Calculated properties

| compound | symmetry | functional | remark | result |
|---|---|---|---|---|
| orthorhombic Pb<sub>2</sub>Ge<sub>3</sub> | Imma, orthorhombic | DFT (LDA) | - | mean atomic volume 27.8 Å^3/atom |
| half-Heusler HfPtGe | F-43m, cubic | DFT-PBEsol | without LO-TO splitting | highest-frequency Γ mode without LO–TO splitting 183 1/cm |
| trigonal PbGeTeO<sub>6</sub> | P312, trigonal | DFT-PBEsol | - | bulk modulus 110 GPa |
| orthorhombic In<sub>2</sub>Ga<sub>3</sub>AlP<sub>6</sub> | Pmm2, orthorhombic | DFT-r2SCAN | - | calculated band gap E<sub>g</sub> 1.58 eV |